Simulation summary

* amorphous multicomponent oxide with In, Ga and Zn cations in a mole ratio of 3:1:1, O atom (of a hydroxyl; neighbours In at 2.20 Å (which has 5 O), In at 2.22 Å (5 O), In at 2.40 Å (6 O); H at 1.003 Å; 1.0 Å from the defect) at interstitial H (charge +1; as a hydroxyl; nearest metals In at 2.6 Å, Ga at 2.7 Å, In at 2.7 Å, In at 2.8 Å and In at 2.8 Å): HSE06 on r2SCAN geometries (remark: such values missed their lab check; a learned potential made the glass; the sign means little, as η is near 1) ¹⁷O quadrupole coupling constant (C_Q) 3.28 MHz, η (EFG) 0.99
* a-GaZnO (Ga:Zn = 5:1), O atom (bonded to 2 Ga and 1 Zn; 3.59 Å from the defect) at interstitial H (charge +1; as a hydroxyl; nearest metals Ga at 2.5 Å, Ga at 2.6 Å, Ga at 2.6 Å, Ga at 2.7 Å and Ga at 3.3 Å): LAK on r2SCAN geometries (remark: such values missed their lab check; a learned potential made the glass; includes a lasting rearrangement of the glass) ¹⁷O quadrupole coupling constant (C_Q) 5.16 MHz
* a-InZnO (In:Zn = 5:1), O atom (bonded to 2 In and 2 Zn at 1.94 to 2.20 Å), defect-free quenched configuration #5: HSE06 on r2SCAN geometries (remark: such values missed their lab check; a learned potential made the glass; the sign means little, as η is near 1) ¹⁷O quadrupole coupling constant (C_Q) -1.19 MHz
* amorphous multicomponent oxide with In, Ga and Zn cations in a mole ratio of 5:1:3, O atom (bonded to 2 In and 2 Zn; 2.54 Å from the defect) at interstitial H (charge +1; as a hydroxyl; nearest metals Zn at 2.4 Å, Zn at 2.5 Å, Zn at 2.5 Å, In at 2.6 Å and In at 2.7 Å): LAK on r2SCAN geometries (remark: such values missed their lab check; a learned potential made the glass; the structure isn't a minimum in HSE06; includes a lasting rearrangement of the glass) ¹⁷O quadrupole coupling constant (C_Q) 2.58 MHz
* amorphous multicomponent oxide with In, Ga and Zn cations in a mole ratio of 2:1:3, O atom (bonded to 1 In, 1 Ga and 2 Zn at 1.84 to 2.54 Å), defect-free quenched configuration #3: r²SCAN (remark: such values missed their lab check; a learned potential made the glass) ¹⁷O quadrupole coupling constant (C_Q) 2.99 MHz, η (EFG) 0.47
* amorphous Ga-Zn oxide (Ga:Zn = 1:5), O atom (bonded to 1 Ga and 3 Zn; 3.14 Å from the defect) at interstitial H (charge -1; as a hydroxyl; nearest metals Ga at 2.4 Å, Zn at 2.4 Å, Zn at 2.8 Å, Zn at 3.0 Å and Zn at 3.1 Å): LAK on r2SCAN geometries (remark: such values missed their lab check; a learned potential made the glass; metals trap two of the electrons, and in HSE06 such forms are almost never as stable as charge +1; includes a lasting rearrangement of the glass) ¹⁷O quadrupole coupling constant (C_Q) -0.89 MHz
* amorphous multicomponent oxide with In, Ga and Zn cations in a mole ratio of 1:1:4, O atom (bonded to 1 In, 1 Ga and 1 Zn; to 1 In, 1 Ga and 2 Zn without the defect; 3.20 Å from the defect) at interstitial H (charge -1; as a hydroxyl; nearest metals Zn at 2.3 Å, Zn at 2.5 Å, Zn at 2.5 Å, Zn at 2.6 Å and Ga at 2.9 Å): r²SCAN (remark: such values missed their lab check; a learned potential made the glass; it may ionize in a larger cell; metals trap two of the electrons, and in HSE06 such forms are almost never as stable as charge +1; includes a lasting rearrangement of the glass) ¹⁷O quadrupole coupling constant (C_Q) 4.65 MHz, η (EFG) 0.51
* amorphous In-Zn oxide (In:Zn = 1:1), O atom (bonded to 3 In and 1 Zn at 2.02 to 2.37 Å), defect-free, quenched sample 6: r²SCAN (remark: such values missed their lab check; a learned potential made the glass) ¹⁷O quadrupole coupling constant (C_Q) 3.20 MHz, η (EFG) 0.45
* a-InGaO (In:Ga = 3:1), O atom (bonded to 4 In; to 3 In without the defect; 3.58 Å from the defect) at interstitial H (charge -1; as a hydroxyl; nearest metals In at 2.6 Å, In at 2.6 Å, In at 2.9 Å, In at 3.2 Å and In at 3.5 Å): r²SCAN (remark: such values missed their lab check; a learned potential made the glass; metals trap two of the electrons, and in HSE06 such forms are almost never as stable as charge +1) ¹⁷O quadrupole coupling constant (C_Q) 1.62 MHz, η (EFG) 0.53
* amorphous multicomponent oxide with In, Ga and Zn cations in a mole ratio of 2:1:2, O atom (of a hydroxyl; neighbours Zn at 1.98 Å (which has 4 O), In at 2.31 Å (5 O), In at 2.49 Å (5 O); H at 0.978 Å; 0.98 Å from the defect) at interstitial H (charge -1; as a hydroxyl; nearest metals Zn at 2.4 Å, In at 2.5 Å, Zn at 2.7 Å, In at 2.9 Å and In at 3.0 Å): HSE06 on r2SCAN geometries (remark: such values missed their lab check; a learned potential made the glass; it may ionize in a larger cell; metals trap two of the electrons, and in HSE06 such forms are almost never as stable as charge +1) ¹⁷O quadrupole coupling constant (C_Q) -5.25 MHz, η (EFG) 0.20
* a-GaZnO (Ga:Zn = 2:1), O atom (bonded to 2 Ga and 2 Zn; 3.68 Å from the defect) at an O vacancy with one H 2.5 Å away (charge -1; as H on metal; the missing O was bonded to 2 Ga and 2 Zn; the metals nearest to the vacant site are Zn at 1.6 Å, Ga at 2.1 Å, Ga at 2.2 Å, Zn at 2.4 Å and Ga at 3.6 Å): LAK on r2SCAN geometries (remark: such values missed their lab check; a learned potential made the glass; metals trap two of the electrons) ¹⁷O quadrupole coupling constant (C_Q) -1.95 MHz
* amorphous In2O3, O atom (bonded to 4 In at 2.07 to 2.49 Å), defect-free, quenched sample 5: r²SCAN (remark: such values missed their lab check; a learned potential made the glass) ¹⁷O quadrupole coupling constant (C_Q) -1.31 MHz, η (EFG) 0.73
* amorphous multicomponent oxide with In, Ga and Zn cations in a mole ratio of 5:1:6, O atom (bonded to 3 In and 1 Zn at 2.06 to 2.35 Å), defect-free quenched configuration #5: r²SCAN (remark: such values missed their lab check; a learned potential made the glass) ¹⁷O quadrupole coupling constant (C_Q) 3.14 MHz, η (EFG) 0.42
* a-InGaO (In:Ga = 1:1), O atom (bonded to 1 In and 2 Ga; 3.46 Å from the defect) at an O vacancy holding two H (charge +2; as one H on metal and a hydroxyl; the missing O was bonded to 3 In and 1 Ga; nearest metals In at 2.0 Å, In at 2.2 Å, Ga at 2.4 Å, In at 2.8 Å and In at 3.8 Å): HSE06 on r2SCAN geometries (remark: such values missed their lab check; a learned potential made the glass) ¹⁷O quadrupole coupling constant (C_Q) 4.51 MHz
* amorphous multicomponent oxide with In, Ga and Zn cations in a mole ratio of 1:3:6, O atom (bonded to 2 Ga and 1 Zn at 1.84 to 1.95 Å) (the lower in coupling of 2 such), defect-free quenched configuration #8: HSE06 on r2SCAN geometries (remark: such values missed their lab check; a learned potential made the glass) ¹⁷O quadrupole coupling constant (C_Q) 4.25 MHz
* amorphous In-Ga oxide (In:Ga = 1:5), O atom (bonded to 3 Ga; 2.62 Å from the defect) at an O vacancy holding one H (charge -1; as H on metal; the missing O was bonded to 1 In and 2 Ga; nearest metals In at 1.8 Å, Ga at 2.0 Å, Ga at 2.2 Å, Ga at 3.3 Å and Ga at 3.5 Å): HSE06 on r2SCAN geometries (remark: such values missed their lab check; a learned potential made the glass; metals trap two of the electrons, and in HSE06 such forms are almost never as stable as charge +1) ¹⁷O quadrupole coupling constant (C_Q) 5.53 MHz
* a-InZnO (In:Zn = 1:3), O atom (of a hydroxyl; neighbours Zn at 1.97 Å (which has 4 O), Zn at 2.07 Å (4 O), In at 2.27 Å (5 O); H at 0.969 Å; 0.97 Å from the defect) at interstitial H (charge +1; as a hydroxyl; nearest metals Zn at 2.4 Å, Zn at 2.5 Å, Zn at 2.7 Å, In at 2.8 Å and Zn at 3.0 Å): r²SCAN (remark: such values missed their lab check; a learned potential made the glass) ¹⁷O quadrupole coupling constant (C_Q) -6.65 MHz, η (EFG) 0.21
* amorphous multicomponent oxide with In, Ga and Zn cations in a mole ratio of 1:4:1, O atom (bonded to 1 In and 2 Ga; to 2 In and 2 Ga without the defect; 2.46 Å from the defect) at an O vacancy (charge 0; the missing O was bonded to 1 In, 2 Ga and 1 Zn; nearest metals Ga at 1.5 Å, Zn at 1.8 Å, In at 2.3 Å, Ga at 2.8 Å and Zn at 3.1 Å): HSE06 on r2SCAN geometries (remark: such values missed their lab check; a learned potential made the glass) ¹⁷O quadrupole coupling constant (C_Q) 4.63 MHz
* amorphous multicomponent oxide with In, Ga and Zn cations in a mole ratio of 4:1:1, O atom (bonded to 4 In at 2.16 to 2.24 Å), defect-free quenched configuration #7: r²SCAN (remark: such values missed their lab check; a learned potential made the glass; the sign means little, as η is near 1) ¹⁷O quadrupole coupling constant (C_Q) 1.60 MHz, η (EFG) 0.91
* amorphous multicomponent oxide with In, Ga and Zn cations in a mole ratio of 2:3:1, O atom (bonded to 1 In and 2 Ga at 1.84 to 2.08 Å), defect-free quenched configuration #5: HSE06 on r2SCAN geometries (remark: such values missed their lab check; a learned potential made the glass) ¹⁷O quadrupole coupling constant (C_Q) 3.20 MHz
* amorphous multicomponent oxide with In, Ga and Zn cations in a mole ratio of 10:1:1, O atom (bonded to 3 In and 1 Zn; 3.33 Å from the defect) at an O vacancy holding two H (charge +2; as one H on metal and a hydroxyl; the missing O was bonded to 3 In and 1 Ga; nearest metals Ga at 1.8 Å, In at 2.2 Å, In at 2.5 Å, In at 2.8 Å and In at 3.6 Å): LAK on r2SCAN geometries (remark: such values missed their lab check; a learned potential made the glass; includes a lasting rearrangement of the glass) ¹⁷O quadrupole coupling constant (C_Q) 1.72 MHz
* a-InGaO (In:Ga = 2:1), O atom (neighbours Ga at 1.83 Å (which has 4 O), Ga at 1.95 Å (5 O), In at 2.08 Å (6 O); 2.68 Å from the defect) at an O vacancy holding two H (charge 0; as two H on metals; the missing O was bonded to 1 In and 2 Ga; nearest metals Ga at 1.9 Å, Ga at 2.0 Å, In at 2.5 Å, In at 3.1 Å and In at 3.3 Å): LAK on r2SCAN geometries (remark: such values missed their lab check; a learned potential made the glass) ¹⁷O quadrupole coupling constant (C_Q) 5.25 MHz, η (EFG) 0.16
* amorphous Ga-Zn oxide (Ga:Zn = 1:2), O atom (bonded to 1 Ga and 2 Zn at 1.85 to 1.92 Å), defect-free, quenched sample 6: HSE06 on r2SCAN geometries (remark: such values missed their lab check; a learned potential made the glass) ¹⁷O quadrupole coupling constant (C_Q) 4.73 MHz
* amorphous multicomponent oxide with In, Ga and Zn cations in a mole ratio of 3:2:1, O atom (bonded to 1 In and 2 Ga; to 2 In and 2 Ga without the defect; 1.53 Å from the defect) at interstitial H (charge -1; as a hydroxyl; nearest metals Ga at 2.3 Å, In at 2.3 Å, In at 2.6 Å, In at 2.9 Å and Ga at 2.9 Å): HSE06 on r2SCAN geometries (remark: such values missed their lab check; a learned potential made the glass; it may ionize in a larger cell; metals trap two of the electrons, and in HSE06 such forms are almost never as stable as charge +1) ¹⁷O quadrupole coupling constant (C_Q) -4.83 MHz